First-principles data

monoclinic Sr₂CuAs₂O₈ (space group #12) / r²SCAN+U (remark: the magnetic order is undecided) / largest atomic magnetic moment 0.69 μB / saturation magnetization 0.07 T / energy of the lowest non-ferromagnetic order relative to the ferromagnetic state 0.0 meV per magnetic atom
Sc2CuSi2 (space group C2/m) / r²SCAN (remark: the magnetic order is undecided) / largest atomic magnetic moment 0.14 μB / saturation magnetization 0.06 T / abs((N_↑ − N_↓)/(N_↑ + N_↓)) at EF 36 %
orthorhombic intermetallic YZr (space group #57) / r²SCAN / largest atomic magnetic moment 0.12 μB / saturation magnetization 0.04 T / abs((N_↑ − N_↓)/(N_↑ + N_↓)) at EF 9 % / energy of the lowest non-ferromagnetic order relative to the ferromagnetic state 8 meV per magnetic atom
tetragonal lithium vanadium arsenide LiVAs (space group #129) / r²SCAN / largest atomic magnetic moment 1.17 μB / saturation magnetization 0.00 T / abs((N_↑ − N_↓)/(N_↑ + N_↓)) at EF 0.00 % / energy of the lowest non-ferromagnetic order relative to the ferromagnetic state -71 meV per magnetic atom
tetragonal intermetallic NpBi₃ (space group #139) / r²SCAN / largest atomic magnetic moment 3.96 μB / saturation magnetization 0.00 T / abs((N_↑ − N_↓)/(N_↑ + N_↓)) at EF 0.00 % / energy of the lowest non-ferromagnetic order relative to the ferromagnetic state -22 meV per magnetic atom
orthorhombic intermetallic MnFe₅Co₆ (space group #71) / r²SCAN / largest atomic magnetic moment 3.39 μB / saturation magnetization 2.42 T / abs((N_↑ − N_↓)/(N_↑ + N_↓)) at EF 45 % / energy of the lowest non-ferromagnetic order relative to the ferromagnetic state 127 meV per magnetic atom
monoclinic Ti₃O(PO₄)₃ (space group #11) / r²SCAN / largest atomic magnetic moment 0.63 μB / saturation magnetization 0.00 T / energy of the lowest non-ferromagnetic order relative to the ferromagnetic state -35 meV per magnetic atom
orthorhombic intermetallic V₂Al (space group #69) / r²SCAN (remark: the magnetic order is undecided) / largest atomic magnetic moment 0.52 μB / saturation magnetization 0.00 T / abs((N_↑ − N_↓)/(N_↑ + N_↓)) at EF 0.00 % / energy of the lowest non-ferromagnetic order relative to the ferromagnetic state -1 meV per magnetic atom